DFT results

- NaBaTeF in P4/nmm: r2SCAN unit-cell edge length a 4.660 Å, c-axis length 10.17 Å, D_calc 4.615 g/cm^3, mean nearest-neighbour distance 2.881 Å
- ZrGaAl2 in I4/mmm, at 5 GPa: PBEsol cell volume per atom 17 Å3/atom
- cubic WMnFeAl in F4̄3m, +1% equibiaxial strain in (001): r2SCAN+rVV10 DOS near E_F (about ±0.2 eV) 0.144 states/eV per atom, strain energy 4.032 meV/atom, average in-plane stress (tensile positive) 5.227 GPa
- trigonal Zn₆S₃Se₂Te in P3m1: PBEsol (remark: doubtful: the gap is so narrow that the bands may be inverted) orientationally averaged effective hole mass (harmonic average) 0.267 m_0
- monoclinic Co₂PtNi₂ in C2/m: PBEsol+DMFT largest lasting magnetic moment of any d shell in the paramagnetic regime 1.103 μ_B, largest instantaneous d-shell moment m_inst 1.719 μ_B, quasiparticle mass enhancement 2.498
- hexagonal Sc₂MoB₆ in P6/mmm: r2SCAN DOS near E_F (about ±0.2 eV) 0.149 states/eV per atom, Hill-averaged shear modulus G_H 228.0 GPa, Hill-averaged Young's modulus 516.5 GPa, stiffness matrix element C11 593.1 GPa, stiffness matrix element C12 43.57 GPa, stiffness matrix element C13 117.5 GPa
- CdSn2As2 in R-3m: LDA (remark: without LO-TO splitting) top zone-centre optical mode 180 cm⁻¹
- Cu2ZnGeTe4 in I-4, -0.5% biaxial strain in the (001) plane: PBEsol cell volume per atom 26 Å3/atom
- monoclinic ZrV₂S₂Se₄ in C2/m: rVV10 magnetic moment per atom 0.2 μB per atom
- orthorhombic K₃VO₄ in Imm2: HSE06 computed smallest direct gap 4.527 eV, orientationally averaged effective hole mass (harmonic average) 2.947 m_0
- monoclinic K₂SnCd₂Te₄ in C2/m: LDA cell volume per atom 32 Å3/atom
- tetragonal CaMn₂P₂ in I4/mmm: PBEsol unit-cell edge length a 3.812 Å, c-axis length 9.859 Å, D_calc 4.912 g/cm^3, mean nearest-neighbour distance 2.380 Å, mean interatomic distance between calcium and its 16 nearest neighbouring atoms 3.058 Å